{"compound": "SrAlVO5", "space_group": "C2/c", "system": "neutral antisite vanadium on the strontium sublattice, 32-atom supercell", "method": "PBEsol+DMFT", "maximum long-time d-shell magnetic moment in the paramagnetic phase [μ_B]": 2.951, "largest instantaneous d-shell magnetic moment [μ_B]": 3.029}
{"compound": "CrAl4", "system": "(101)-oriented film, t_film ≈ 12 Å, surface ∥ parent {215}_tet, Au replacing the outermost Al", "method": "PBEsol+DMFT", "maximum long-time d-shell magnetic moment in the paramagnetic phase [μ_B]": 3.560, "largest instantaneous d-shell magnetic moment [μ_B]": 3.781}
{"compound": "YNiZnSi2", "space_group": "I-4m2", "system": "(100) surface, 3.9 Å film", "method": "PBEsol+DMFT", "maximum long-time d-shell magnetic moment in the paramagnetic phase [μ_B]": 0.043, "largest instantaneous d-shell magnetic moment [μ_B]": 0.967, "QP mass enhancement": 1.091}
{"compound": "IrCo2Al3", "space_group": "P4/mmm", "system": "Mn substituting for Ir, 1 in 4", "method": "PBEsol+DMFT", "maximum long-time d-shell magnetic moment in the paramagnetic phase [μ_B]": 1.789, "largest instantaneous d-shell magnetic moment [μ_B]": 2.412}
{"compound": "MgV3O4F4", "space_group": "Pm", "system": "neutral Vac_{V} (next to 6 O), 24-atom supercell", "method": "PBEsol+DMFT", "maximum long-time d-shell magnetic moment in the paramagnetic phase [μ_B]": 1.673, "largest instantaneous d-shell magnetic moment [μ_B]": 2.052}
{"compound": "infinite-layer LaNiO2", "system": "Sc_{Ni}, 1/8 substitution", "method": "PBEsol+DMFT", "maximum long-time d-shell magnetic moment in the paramagnetic phase [μ_B]": 0.902, "largest instantaneous d-shell magnetic moment [μ_B]": 1.109}
{"compound": "MnPd5S", "space_group": "P4/mmm", "system": "vanadium incorporated on the manganese sublattice, 1/4 substitution", "method": "PBEsol+DMFT", "maximum long-time d-shell magnetic moment in the paramagnetic phase [μ_B]": 4.275, "largest instantaneous d-shell magnetic moment [μ_B]": 4.333}
{"compound": "Pd3Te8", "space_group": "R-3", "system": "neutral Pd_{Te} (4-fold site), 33-atom supercell", "method": "PBEsol+DMFT", "maximum long-time d-shell magnetic moment in the paramagnetic phase [μ_B]": 0.033, "largest instantaneous d-shell magnetic moment [μ_B]": 0.814}
{"compound": "wurtzite BP", "system": "Mn_{B}, 1/36 substitution", "method": "PBEsol+DMFT", "maximum long-time d-shell magnetic moment in the paramagnetic phase [μ_B]": 3.816, "largest instantaneous d-shell magnetic moment [μ_B]": 3.979}
{"compound": "V3Se4", "space_group": "C2/m", "system": "(0 1 0) slab, d_slab = 6.7 Å", "method": "PBEsol+DMFT", "remark": "not the ground state", "maximum long-time d-shell magnetic moment in the paramagnetic phase [μ_B]": 2.564, "largest instantaneous d-shell magnetic moment [μ_B]": 2.876}
{"compound": "NbCrPt6", "space_group": "P4/mmm", "method": "PBEsol+DMFT", "maximum long-time d-shell magnetic moment in the paramagnetic phase [μ_B]": 4.044, "largest instantaneous d-shell magnetic moment [μ_B]": 4.177}
{"compound": "infinite-layer CaCuO2", "method": "PBEsol+DMFT", "maximum long-time d-shell magnetic moment in the paramagnetic phase [μ_B]": 0.223, "largest instantaneous d-shell magnetic moment [μ_B]": 0.789}
{"compound": "Ti2HgCl4", "space_group": "P-1", "system": "Br_{Cl} (site 2 of 2), 1/16 substitution", "method": "PBEsol+DMFT", "maximum long-time d-shell magnetic moment in the paramagnetic phase [μ_B]": 0.228, "largest instantaneous d-shell magnetic moment [μ_B]": 1.579}
{"compound": "V2CoNiSi2", "space_group": "P-4m2", "method": "PBEsol+DMFT", "maximum long-time d-shell magnetic moment in the paramagnetic phase [μ_B]": 0.414, "largest instantaneous d-shell magnetic moment [μ_B]": 1.891}
{"compound": "Co3Pd", "space_group": "I4/mmm", "method": "PBEsol+DMFT", "maximum long-time d-shell magnetic moment in the paramagnetic phase [μ_B]": 1.406, "largest instantaneous d-shell magnetic moment [μ_B]": 1.811, "QP mass enhancement": 4.399}
{"compound": "Fe7GaN2", "space_group": "Fm-3m", "method": "PBEsol+DMFT", "maximum long-time d-shell magnetic moment in the paramagnetic phase [μ_B]": 2.758, "largest instantaneous d-shell magnetic moment [μ_B]": 2.914}
{"compound": "NbMnRu2", "space_group": "P4/mmm", "system": "Re substituting for Mn, 1 in 8", "method": "PBEsol+DMFT", "maximum long-time d-shell magnetic moment in the paramagnetic phase [μ_B]": 3.569, "largest instantaneous d-shell magnetic moment [μ_B]": 3.737}
{"compound": "Ba2NiPtGe6", "space_group": "Amm2", "method": "PBEsol+DMFT", "maximum long-time d-shell magnetic moment in the paramagnetic phase [μ_B]": 0.033, "largest instantaneous d-shell magnetic moment [μ_B]": 0.975, "QP mass enhancement": 1.046}
{"compound": "Heusler TaCo2Al", "method": "PBEsol+DMFT", "maximum long-time d-shell magnetic moment in the paramagnetic phase [μ_B]": 0.475, "largest instantaneous d-shell magnetic moment [μ_B]": 1.448}
{"compound": "Heusler Co2FeSi", "method": "PBEsol+DMFT", "maximum long-time d-shell magnetic moment in the paramagnetic phase [μ_B]": 2.518, "largest instantaneous d-shell magnetic moment [μ_B]": 2.723}
{"compound": "η-Fe5Si3", "method": "PBEsol+DMFT", "maximum long-time d-shell magnetic moment in the paramagnetic phase [μ_B]": 0.898, "largest instantaneous d-shell magnetic moment [μ_B]": 1.914}
{"compound": "FePt2Ni8", "space_group": "C2/m", "system": "(1 0 0) slab, d_slab = 12.3 Å", "method": "PBEsol+DMFT", "maximum long-time d-shell magnetic moment in the paramagnetic phase [μ_B]": 2.610, "largest instantaneous d-shell magnetic moment [μ_B]": 2.812}
{"compound": "Co2Ni3", "space_group": "I4/mmm", "system": "(1 1 0) slab, d_slab = 5.2 Å", "method": "PBEsol+DMFT", "maximum long-time d-shell magnetic moment in the paramagnetic phase [μ_B]": 1.703, "largest instantaneous d-shell magnetic moment [μ_B]": 1.895}
{"compound": "BaSr2FeO5", "space_group": "Immm", "system": "(0 1 0) slab, d_slab = 5.8 Å", "method": "PBEsol+DMFT", "maximum long-time d-shell magnetic moment in the paramagnetic phase [μ_B]": 3.809, "largest instantaneous d-shell magnetic moment [μ_B]": 3.931}